| Compound | Case | Theory | Result |
|---|---|---|---|
| ZrO2 in the polar orthorhombic (Pca2₁) phase with anion-site C (1.56%) and compensating vacancies on 1.56% of the O sites | unstrained Zr32CO62 supercell | r2SCAN+rVV10 | effective coordination number of Zr 6.6; mean bond length of Zr 2.147 Å; effective coordination number of O 3.4; mean bond length of O 2.145 Å; effective coordination number of C 3.9; mean bond length of C 2.198 Å |
| antipolar orthorhombic (Pbca) ZrO2 with Se on 3.12% of the anion sites | unstrained Zr32O62Se2 supercell | r2SCAN+rVV10 | effective coordination number of Zr 6.6; mean bond length of Zr 2.156 Å; effective coordination number of O 3.4; mean bond length of O 2.153 Å; effective coordination number of Se 3.9; mean bond length of Se 2.610 Å |